Crystal  Space group  Case  Method  Average DOS within approximately ±0.2 eV of the Fermi level [states/eV per atom]
Sc3AsTe  P21/m  (100) surface, 19.2 Å film  DFT (LDA)  1.053